Calculated properties

Task: estimate the HSE06 on r2SCAN geometries result for an O atom (bonded to 1 In, 1 Ga and 1 Zn; 2.70 Å from the defect) at an O vacancy holding one H (charge +1; as H on metal; the missing O was bonded to 3 In and 1 Ga; nearest metals In at 1.9 Å, In at 2.1 Å, Ga at 2.4 Å, In at 2.4 Å and Ga at 3.3 Å) in amorphous form of InGaZnO4 (remark: such values missed their lab check; a learned potential made the glass; includes a lasting rearrangement of the glass; the sign means little, as η is near 1).
Answer: C_Q(¹⁷O) 4.97 MHz